Simulation summary

r²SCAN on PBEsol geometries gives S randomly substituted for N in cubic zirconium nitride [Fm-3m, #225] (c = 2.9/100 per lattice site, or 6% relative to N sites only) an approximate relative contribution of zirconium to the PDOS at EF of 83 %, an approximate relative contribution of nitrogen to the PDOS at EF of 16 % and an approximate relative contribution of sulfur to the PDOS at EF of 1 %.
LAK + Boltzmann transport predicts that fluorite PtAl2(110) under a thin melt-quenched TiN layer (layer of 45 atoms per nm², mean of 2 samples, 148 Å² surface cell) (remark: the same calculation in r2SCAN missed its lab check on pure metals; a learned potential made the layer; so thin a layer can crystallize, which makes the result depend on the cell) has a surface diffuseness 1 − p (0 = fully specular) of 0.877, a resistivity size-effect coefficient per surface, Δρ × t, thick-film limit, average over current directions of 12.78 μΩ cm nm, a thickness-normalised excess resistivity Δρ·d for one surface of a thick film, current in the [1-10] direction of 12.16 μΩ cm nm and a thickness-normalised excess resistivity Δρ·d for one surface of a thick film, current in the [001] direction of 13.40 μΩ cm nm.
optB86b-vdW on r²SCAN geometries gives Rh on the Hf site (RhHf) in cubic hafnium nitride [Fm-3m, #225] (remark: not checked against measurements) a heat of solution of rhodium (references: bulk Rh and bulk Hf) of 3.90 eV.
r²SCAN+rVV10 predicts that the etch step (*O)SiF3 + ClF3(g) → *OClF2 + SiF4(g) (ClF3 breaking the last Si-O back bond; once the site has reacted with 2 HF) on OH-terminated SiO2(101) (α-cristobalite, single silanols, 4.9 OH nm⁻²) (computational cell spanning 1.63 nm² in the surface plane) (remark: this method missed its lab check on barriers; a higher saddle may lie on the way; a lower path may exist; the saddle covers only a later part of the step) has a barrier height ΔE‡ above the adsorbed pre-reaction complex of 0.69 eV, a saddle-point energy relative to the separated-reactant asymptote of 0.13 eV and an effective activation energy Ea,eff (largest rise from any state to any subsequent state, desorption included) of 0.69 eV.
HSE06 hybrid DFT predicts that As on the O site (AsO) in zincite (zinc oxide) (net magnetization 1 μB (q = +2), 2 μB (q = +1), metastable geometry for q = +2) (remark: one charge is never the lowest (negative U); a lower electronic state was found; such energies were too low in their lab check) has a classical (Franck-Condon) emission energy for radiative electron capture at charge +2 of 1.59 eV and a vertical photoionization energy for hole emission from charge state +2 of 0.96 eV.
DD-PBE0 on HSE06 geometries gives Ca on the Hf site adjacent to W on the Hf site (CaHf–WHf) in m-hafnium oxide (charge -1, spin 1/2, about C1 symmetry, nucleus: O with 1 W at 1.91 Å, 1 Hf at 2.03 Å and 1 Ca at 2.22 Å, 1.91 Å from the atom with the most spin) (remark: the sign means little, as η is near 1) an oxygen-17 quadrupole coupling constant (QCC) of 3.03 MHz.
B2GP-PLYP-D3(BJ)//ωB97X-D3(BJ) predicts that the gas-phase dissociation Sb(SMe)3 → Sb(SMe)2 + SMe (remark: not checked against measurements) has a bond dissociation energy D_0 of 2.45 eV.
RPBE//rev-vdW-DF2 gives the reaction SiH3CH3* → SiH2CH3* + H* on Si-terminated C54-TiSi2(111) precovered with 17.6 Ti per nm² (1.36 nm² cell) (remark: the program warned about an electronic state) an energy of the activated complex relative to the reactant in the gas phase of -1.37 eV.
DFT (PBEsol) predicts that intergranular diffusion of aluminum along the Σ3(112)[1-10] symmetrical tilt boundary of bcc molybdenum (remark: the same calculation in r2SCAN missed its lab check) has an excess energy of Al on a substitutional site over the most favorable Al configuration there of 0.00 eV and an energy of the Al_Mo–v_Mo pair above the most favourable Al configuration there of 2.56 eV.
DFT (PBEsol) predicts that the band of the symmetric C-H stretch of CH3 bonded to C (2 modes per cell) at the reacting site after the step Ru(dmbd)(CO)3 → Ru(dmbd)(CO)2* + CO (dmbd = 2,3-dimethylbutadiene) on hydroxylated α-Al2O3(0001) with a bridging OH density of 15.3 nm⁻² (cell covering 1.4 square nanometres) (remark: such values missed their lab check in r2SCAN+rVV10; the product may have lower forms) has an intensity-weighted ⟨ν̃_harm⟩ of 2949 cm^-1.
DFT (PBEsol) predicts that the band of the bend of CH bonded to two C and Ir (mixed with the C-C stretch of CH bonded to two C and Ir; the highest in wavenumber of 5 such; 2 modes per cell) at the reacting site after the step RuCp2 → Ru(C5H5)* + C5H5* on adsorbate-free Ir(111) (cell covering 1.0 square nanometres) (remark: such values missed their lab check in r2SCAN+rVV10; the product may have lower forms) has an intensity-weighted ⟨ν̃_harm⟩ of 1326 cm^-1.
r²SCAN molecular dynamics predicts that the recoil ejection of SiO from the surface of Si0.5Ge0.5(100)-(2×1), with one H on each dimer atom, then modified (added O: 13.1 per nm²) (kick along the outward normal to the group SiO as a whole with ligands that it shared with its neighbours, which has 3 Si-O and 1 O-Si bonds to the surface and whose Si lies 4.83 Å below the highest atom, 1.22 nm² cell at 0 K, one trajectory after a recoil of 22.4 eV) has an increase in potential energy at t = 64.47 fs of 14.48 eV, an increase in potential energy at t = 81.25 fs of 16.58 eV, an increase in potential energy at t = 103.75 fs of 16.76 eV, an increase in potential energy at t = 129.25 fs of 15.01 eV, an increase in potential energy at t = 159.11 fs of 15.06 eV and an increase in potential energy at t = 191.71 fs of 15.82 eV.
r2SCAN meta-GGA gives an O atom (neighbours Zn at 2.00 Å (which has 4 O), Zn at 2.02 Å (4 O), Zn at 2.07 Å (4 O), In at 2.12 Å (4 O); 2.32 Å from the defect) at an O vacancy (charge +2; the missing O was bonded to 2 In and 1 Zn; nearest metals Zn at 2.1 Å, In at 2.4 Å, In at 2.8 Å, Zn at 3.1 Å and Zn at 3.1 Å) in amorphous In-Ga-Zn oxide (In:Ga:Zn = 2:1:3) (remark: not checked against measurements; a learned potential made the glass; includes a lasting rearrangement of the glass; without the cell's charged background, about 0.2 eV higher per unit of positive charge; with the core hole its sign may differ) an initial-state O 1s core-level binding energy shift relative to the O average in the defect-free film of 0.73 eV and a ΔEB(O 1s, initial state) with respect to the same site in the defect-free cell of 1.06 eV.
r²SCAN + one-dimensional multiphonon theory with HSE06 coupling predicts that C on the Si site adjacent to Ge on the Si site (CSi–GeSi) in beta-silicon nitride (net magnetization 0 μB (q = 0), 1 μB (q = -1), metastable geometry for q = 0) (remark: other routes probably dominate; such values missed their lab check badly, and real capture can be far faster) has a hole capture cross-section σp at 300 K via direct multiphonon emission, defect charge q = -1 before capture of 1.2e-23 cm².
r²SCAN on HSE06 geometries gives B on the Mg site adjacent to N on the O site (BMg–NO) in cubic magnesium oxide [Fm-3m, #225] (charge -1, spin 1/2, about Cs symmetry, nucleus: O with 5 Mg at 1.97 to 2.05 Å, 2.89 Å from the atom with the most spin) (remark: this charge is never the stable one) an oxygen-17 quadrupole coupling constant (QCC) of 1.58 MHz and a spin density integrated over the atom's Voronoi cell of 0.039 electrons.
r²SCAN + one-dimensional multiphonon theory with HSE06 coupling gives Te on a lattice site adjacent to an interstitial C atom (Te_Si–C_i) in silicon-I (μ_tot(q = +1) = 1 μB, μ_tot(q = 0) = 0 μB) (remark: other routes probably dominate; such values missed their lab check badly, and real capture can be far faster) an electron trapping cross-section at 300 K, direct multiphonon mechanism, trap charge +1 before capture of 1.4e-18 cm².
RPBE//rev-vdW-DF2 predicts that the reaction HI* → H* + I* on Ru(0001) precovered with 1.3 dmpd per nm² (1.59 nm² cell, dmpd: 2,4-dimethylpentadienyl) (remark: the saddle is mainly another motion than the bond's breaking) has an activation energy of the reverse reaction from the separately adsorbed products of 2.41 eV.
r²SCAN+rVV10 gives the etch step (*C)3CF + HF(g) → (*C)2CF2 + *CH (HF breaking the C-C back bond) on diamond(111) with one F on each top C atom (computational cell spanning 0.88 nm² in the surface plane) (remark: this method missed its lab check on barriers) a barrier height ΔE‡ above the adsorbed pre-reaction complex of 9.86 eV, a saddle-point energy relative to the separated-reactant asymptote of 9.74 eV, an Ea (reverse) of 1.82 eV and an Ea,overall (largest value of later-state energy minus earlier-state energy) of 9.86 eV.
r2SCAN meta-GGA predicts that interstitial H near the interface of HfO2 on GaN(0001) (1.1 Å into the amorphous HfO2 from interface 1, the Ga face, (0001), of GaN against HfO2, bonded to 1 O at charge +1, bonded to 1 Ga + 1 Hf at charge -1) (remark: one site in one model; one charge is only metastable; the glass itself may hold the carrier; its depth differs with its charge; the same calculation in HSE06 missed its lab check) has a +1/-1 CTL relative to the GaN VBM of 2.86 eV.
PBEsol on r²SCAN geometries gives solute Hf atoms in orthorhombic molybdenum mononitride [Pnma, #62] (rich limits from the elemental reference phases or the onset of spontaneous vacancy formation, neglecting secondary compound phases) (remark: the same calculation in r2SCAN missed its lab check; the perfect host can distort, which makes this less sure; this route is in doubt) an activation energy for Mo-vacancy-mediated diffusion at equilibrium under Mo-rich conditions, referenced to the most stable site of 3.99 eV and an activation energy for Mo-vacancy-mediated diffusion at equilibrium under N-rich conditions, referenced to the most stable site of 2.92 eV.
HSE06 hybrid DFT predicts that As on Si's site next to P on C's site in 4H-SiC [P63mc] (on the hexagonal site of C and the quasi-cubic site of Si, net spin 0 μB at charge +2 and 1 μB at charge +1, in a metastable form at charge +2) (remark: the same atoms are lower as another defect; one charge is never the lowest (negative U); the pair isn't bound at some charges; from an extrapolated curve; such barriers missed their lab check, and real ones can be far lower) has an Eb,n (classical, CC diagram, q = +2 before capture) of 0.01 eV, a Marcus barrier for conduction-band electron capture by the +2 charge state of 0.00 eV and a Marcus-theory energy barrier to hole capture, initial charge +1 of 1.46 eV.
r2SCAN meta-GGA gives Mg at the Rh/β-Si3N4 coincidence phase boundary, (111) plane of Rh against (0001) plane of β-Si3N4 (on the most open Rh position, 1 solute per 1.56 nm², 25:3 surface-cell ratio, 30° in-plane rotation, Si3N4 under 2% and 2% strain) (remark: not checked against measurements; an idealized interface, with no sites tried inside the Si3N4) a solute segregation energy, referenced to a substitutional site in bulk Rh (negative values favour segregation) of -0.87 eV.
HSE06 hybrid DFT gives Al on As's site in zinc-blende AlAs [F-43m] (net spin 1 μB at charge -1 and 0 μB at charge -2) a total mass-weighted distortion ΔQ (-1/-2) of 2.62 amu^½ Å and a largest atomic displacement between the -1 and -2 charge states of 0.15 angstrom.
DD-PBE0 on HSE06 geometries gives C on the O site adjacent to N on the O site (CO–NO) in monoclinic zirconia [P21/c, #14] (charge 0, spin 1/2, on the O site with 4 Zr at a mean 2.21 Å and the O site with 3 Zr at a mean 2.09 Å, about C1 symmetry, nucleus: Zr with 5 O at 2.05 to 2.20 Å, 1 N at 2.11 Å and 1 C at 2.17 Å, 2.11 Å from the atom with the most spin) (remark: this charge is never the stable one; the isotropic part is numerically unsure by about 3 MHz; the isotropic part lacks core polarization) an isotropic ⁹¹Zr HFCC of 8.81 MHz.